[r²SCAN] sinoite (disilicon dinitride oxide), N antisite on the O site (N_{O}), charge state 0, Cs symmetry: mean distance from N to 2 Si neighbours (for the defect's N) = 1.690 Å, net spin moment = 1 μB